{"formula": "baddeleyite-type hafnium(IV) oxide", "case": "Sr–Sn complex (Sr(Hf)–Sn(Hf)), charge -2, atom: Sn with 6 O at 1.95 to 2.15 Å, part of the defect", "xc": "HSE06 ΔSCF on r2SCAN geometries", "remark": "such values missed their lab check, which had only other elements", "ΔEB(Sn 3d) relative to Sn_Hf (q = 0) [eV]": -0.55}